DFT results

DFT (LDA) run on polar orthorhombic (Pca21) Hf0.5Zr0.5O2 with Y on 6.25% of the cation sites and compensating vacancies on 1.56% of the O sites, clamped to the polar phase's (111) plane at +1% biaxial strain, in its own lowest orientation, one quasi-random Hf15Zr15Y2O63 cell (remark: not checked against measurements) finished: calculated band-gap energy (counting any defect levels) = 3.4 eV